* O3-ScNaO₂: r2SCAN computed band gap 4.59 eV